{"formula": "Sc2PdCu", "sg": "Fm-3m", "case": "neutral O interstitial, 32-atom cell, from the pure elements", "xc": "DFT-PBEsol", "E_f [eV]": -3.95}
{"formula": "RbNiBr3", "sg": "P63/mmc", "case": "neutral F interstitial, 30-atom cell, from the pure elements", "xc": "SCAN+rVV10", "remark": "not the ground state; doubtful: it includes the strain energy of another functional's geometry", "E_f [eV]": -0.47}
{"formula": "hexagonal Co2Sc3Zn3", "sg": "P-62m", "case": "neutral Zn interstitial, 24-site supercell, all Δμ = 0 relative to the elemental phases", "xc": "r2SCAN+rVV10", "E_f [eV]": -0.12}
{"formula": "tetragonal CN2Ti2V", "sg": "I4mm", "case": "neutral vacant N site (next to 5 Ti and 1 V), 30-site supercell, all Δμ = 0 relative to the elemental phases", "xc": "DFT-HSE06", "remark": "doubtful: it includes the strain energy of another functional's geometry", "E_f [eV]": 2.00}
{"formula": "tetragonal Nb8Ta", "sg": "I4/mmm", "case": "neutral vacant Nb site (next to 8 Nb), tantalum-rich, 27 atoms/cell", "xc": "PET-MAD-S 1.6 (machine-learned potential)", "E_f [eV]": 2.60}
{"formula": "orthorhombic BNbPt", "sg": "Cmcm", "case": "neutral vacant Nb site, 30-site supercell, all Δμ = 0 relative to the elemental phases", "xc": "DFT-PBEsol", "E_f [eV]": 4.24}
{"formula": "Sc2Pd5Al", "sg": "Pbam", "case": "neutral N interstitial, 32-atom cell, from the pure elements", "xc": "DFT-HSE06", "remark": "doubtful: it includes the strain energy of another functional's geometry", "E_f [eV]": 0.23}
{"formula": "InSe2", "case": "neutral vacant Se site (next to 3 In) in a sheet, indium-rich, 24 atoms/cell", "xc": "DFT-PBEsol", "remark": "doubtful", "E_f [eV]": 1.17}
{"formula": "tetragonal InNScZr2", "sg": "P4/mmm", "case": "neutral vacant Sc site, 30-site supercell, all Δμ = 0 relative to the elemental phases", "xc": "MACE-MPA-0 (machine-learned potential)", "E_f [eV]": 2.37}
{"formula": "tetragonal Ba2CaMg3", "sg": "P4/mmm", "case": "neutral interstitial B atom, 24-site supercell, all Δμ = 0 relative to the elemental phases", "xc": "DFT-r2SCAN", "E_f [eV]": 1.42}
{"formula": "orthorhombic InNi2Te", "sg": "Pbcm", "case": "neutral vacant Te site, 32-site supercell, all Δμ = 0 relative to the elemental phases", "xc": "DFT-HSE06", "remark": "doubtful: it includes the strain energy of another functional's geometry", "E_f [eV]": 2.58}
{"formula": "triclinic As6GaIn6P", "sg": "P1", "case": "neutral vacant In site (site 4 of 6), 42-site supercell, all Δμ = 0 relative to the elemental phases", "xc": "DFT (LDA)", "remark": "doubtful: it includes the strain energy of another functional's geometry", "E_f [eV]": 3.74}